* Ta-W-Mn compound Ta5WMn4 [P4/mmm]: DFT (r2SCAN) reflectance at a wavelength of 450 nm 58 %, reflectance at a wavelength of 550 nm 58 %, reflectance at a wavelength of 633 nm 58 %, reflectance at a wavelength of 650 nm 58 %
* In4SnBi4 [I4/m]: r2SCAN+rVV10 reflectance at a wavelength of 450 nm 77 %, reflectance at a wavelength of 550 nm 80 %, reflectance at a wavelength of 633 nm 80 %, reflectance at a wavelength of 650 nm 80 %
* Ti-Re-Os compound Ti2ReOs [Fm-3m]: DFT (r2SCAN) reflectance at a wavelength of 450 nm 50 %, reflectance at a wavelength of 550 nm 53 %, reflectance at a wavelength of 633 nm 54 %, reflectance at a wavelength of 650 nm 53 %
* Hf2ZnP (hafnium zinc phosphide) [P2_1/m]: DFT (r2SCAN) reflectance at a wavelength of 450 nm 44 %, reflectance at a wavelength of 550 nm 46 %, reflectance at a wavelength of 633 nm 49 %, reflectance at a wavelength of 650 nm 49 %
* VW8Mo4 [R-3m]: DFT (r2SCAN) reflectance at a wavelength of 450 nm 54 %, reflectance at a wavelength of 550 nm 56 %, reflectance at a wavelength of 633 nm 58 %, reflectance at a wavelength of 650 nm 59 %
* Hf3Zr5N8 [R-3m]: DFT (r2SCAN) reflectance at a wavelength of 450 nm 82 %, reflectance at a wavelength of 550 nm 92 %, reflectance at a wavelength of 633 nm 94 %, reflectance at a wavelength of 650 nm 95 %
* Fr2EuAgBr6 (francium europium silver bromide) [Fm-3m]: r2SCAN+rVV10 reflectance at a wavelength of 450 nm 9 %, reflectance at a wavelength of 550 nm 8 %, reflectance at a wavelength of 633 nm 8 %, reflectance at a wavelength of 650 nm 7 %
* Hf2Ru5B2As [P4/mbm]: DFT (r2SCAN) reflectance at a wavelength of 450 nm 50 %, reflectance at a wavelength of 550 nm 50 %, reflectance at a wavelength of 633 nm 51 %, reflectance at a wavelength of 650 nm 51 %
* MnCuAl [P4/nmm]: DFT (r2SCAN) reflectance at a wavelength of 450 nm 49 %, reflectance at a wavelength of 550 nm 56 %, reflectance at a wavelength of 633 nm 58 %, reflectance at a wavelength of 650 nm 56 %
* NiBiSb [Pmn21]: DFT (r2SCAN) reflectance at a wavelength of 450 nm 64 %, reflectance at a wavelength of 550 nm 64 %, reflectance at a wavelength of 633 nm 64 %, reflectance at a wavelength of 650 nm 64 %
* Mg-Au-Zn compound Mg3AuZn [Imma]: DFT (r2SCAN) reflectance at a wavelength of 450 nm 74 %, reflectance at a wavelength of 550 nm 72 %, reflectance at a wavelength of 633 nm 70 %, reflectance at a wavelength of 650 nm 71 %
* Ca-Rh-Ag compound Ca2RhAg3 [R-3m]: DFT (r2SCAN) reflectance at a wavelength of 450 nm 65 %, reflectance at a wavelength of 550 nm 66 %, reflectance at a wavelength of 633 nm 62 %, reflectance at a wavelength of 650 nm 61 %
* Au-Zn-Ga compound AuZn6Ga [P-1]: DFT (r2SCAN) reflectance at a wavelength of 450 nm 72 %, reflectance at a wavelength of 550 nm 69 %, reflectance at a wavelength of 633 nm 66 %, reflectance at a wavelength of 650 nm 66 %
* Au2PdGa [P4/mmm]: DFT (r2SCAN) reflectance at a wavelength of 450 nm 45 %, reflectance at a wavelength of 550 nm 54 %, reflectance at a wavelength of 633 nm 58 %, reflectance at a wavelength of 650 nm 58 %
* MnRhSi [P-62m]: DFT (r2SCAN) reflectance at a wavelength of 450 nm 49 %, reflectance at a wavelength of 550 nm 45 %, reflectance at a wavelength of 633 nm 49 %, reflectance at a wavelength of 650 nm 50 %
* Nb5Ge3 (niobium germanide) [I4/mcm]: DFT (r2SCAN) reflectance at a wavelength of 450 nm 50 %, reflectance at a wavelength of 550 nm 52 %, reflectance at a wavelength of 633 nm 56 %, reflectance at a wavelength of 650 nm 56 %
* Ba2IrPtGe (barium iridium platinum germanide) [P4/nmm]: DFT (r2SCAN) reflectance at a wavelength of 450 nm 34 %, reflectance at a wavelength of 550 nm 35 %, reflectance at a wavelength of 633 nm 34 %, reflectance at a wavelength of 650 nm 34 %
* La-Pd-Cu-Ga compound LaPdCuGa2 [I-4m2]: DFT (r2SCAN) reflectance at a wavelength of 450 nm 41 %, reflectance at a wavelength of 550 nm 50 %, reflectance at a wavelength of 633 nm 60 %, reflectance at a wavelength of 650 nm 61 %
* Rb6HgO2 (rubidium mercury oxide) [P-31m]: r2SCAN+rVV10 reflectance at a wavelength of 450 nm 7 %, reflectance at a wavelength of 550 nm 18 %, reflectance at a wavelength of 633 nm 17 %, reflectance at a wavelength of 650 nm 18 %
* TiPdCu2 [Pmmn]: DFT (r2SCAN) reflectance at a wavelength of 450 nm 49 %, reflectance at a wavelength of 550 nm 52 %, reflectance at a wavelength of 633 nm 56 %, reflectance at a wavelength of 650 nm 56 %
* Ti-Fe-Ga compound Ti6FeGa2 [P-62m]: DFT (r2SCAN) reflectance at a wavelength of 450 nm 48 %, reflectance at a wavelength of 550 nm 52 %, reflectance at a wavelength of 633 nm 51 %, reflectance at a wavelength of 650 nm 51 %
* Sc-Cu-Ga compound Sc3Cu2Ga9 [Immm]: DFT (r2SCAN) reflectance at a wavelength of 450 nm 58 %, reflectance at a wavelength of 550 nm 61 %, reflectance at a wavelength of 633 nm 61 %, reflectance at a wavelength of 650 nm 61 %
* Y2Ru3Pt [R-3m]: DFT (r2SCAN) reflectance at a wavelength of 450 nm 61 %, reflectance at a wavelength of 550 nm 69 %, reflectance at a wavelength of 633 nm 69 %, reflectance at a wavelength of 650 nm 70 %
* Sc-Cu compound ScCu3 [Pmmn]: DFT (r2SCAN) reflectance at a wavelength of 450 nm 48 %, reflectance at a wavelength of 550 nm 49 %, reflectance at a wavelength of 633 nm 54 %, reflectance at a wavelength of 650 nm 55 %
* Sc-Pd-Sn compound Sc2Pd3Sn [P-3m1]: DFT (r2SCAN) reflectance at a wavelength of 450 nm 33 %, reflectance at a wavelength of 550 nm 39 %, reflectance at a wavelength of 633 nm 45 %, reflectance at a wavelength of 650 nm 46 %
* Sr-In-Ga compound SrIn3Ga2 [Immm]: DFT (r2SCAN) reflectance at a wavelength of 450 nm 69 %, reflectance at a wavelength of 550 nm 67 %, reflectance at a wavelength of 633 nm 65 %, reflectance at a wavelength of 650 nm 64 %
* TiPd8Sb2 (titanium palladium antimonide) [Immm]: DFT (r2SCAN) reflectance at a wavelength of 450 nm 58 %, reflectance at a wavelength of 550 nm 61 %, reflectance at a wavelength of 633 nm 62 %, reflectance at a wavelength of 650 nm 63 %
* Sr2Ni3Si2 [Pmma]: DFT (r2SCAN) reflectance at a wavelength of 450 nm 46 %, reflectance at a wavelength of 550 nm 49 %, reflectance at a wavelength of 633 nm 56 %, reflectance at a wavelength of 650 nm 57 %
* Y-Au-Al compound Y2Au2Al3 [C2/m]: DFT (r2SCAN) reflectance at a wavelength of 450 nm 52 %, reflectance at a wavelength of 550 nm 56 %, reflectance at a wavelength of 633 nm 59 %, reflectance at a wavelength of 650 nm 59 %
* Mg-Pd-Bi compound MgPd9Bi2 [P4/mmm]: DFT (r2SCAN) reflectance at a wavelength of 450 nm 65 %, reflectance at a wavelength of 550 nm 66 %, reflectance at a wavelength of 633 nm 64 %, reflectance at a wavelength of 650 nm 64 %
* UPuN2 (uranium plutonium nitride) [R-3m]: DFT (r2SCAN) reflectance at a wavelength of 450 nm 36 %, reflectance at a wavelength of 550 nm 44 %, reflectance at a wavelength of 633 nm 41 %, reflectance at a wavelength of 650 nm 41 %
* Hf-Cu-Bi compound HfCuBi [I4/mmm]: r2SCAN+rVV10 reflectance at a wavelength of 450 nm 55 %, reflectance at a wavelength of 550 nm 53 %, reflectance at a wavelength of 633 nm 59 %, reflectance at a wavelength of 650 nm 59 %